DFT results

We ran DFT (PBE) on GeSiO₄ (001) (P4̄2₁m, no. 113) (5.6 Å thick film) and found that its E_vac − E_CBM is 5.13 eV.

We ran DFT-LDA on a neutral indium vacancy (VIn) in Ti₄InAlC₂ (P6̄m2, no. 187) (supercell of 32 atoms) and found that its near-Fermi-level density of states (DOS, window half-width ≈ 0.4 eV) is 0.490 states/eV per atom.

When K₄PtPd (112̄0) (R3̄m, no. 166) (8.0 Å thick film) is calculated with PET-MAD-S 1.6 (machine-learned potential), the γ_surf is 0.27 J m-2.

We ran DFT (PBEsol) on a neutral germanium vacancy (VGe) (site 1 of 2) in ScGe₂NbO₈ (I4̄, no. 82) (supercell of 24 atoms) and found that its calculated largest gap near E_F is 2.633 eV and its calculated gap between the highest occupied and lowest unoccupied levels is 0.051 eV.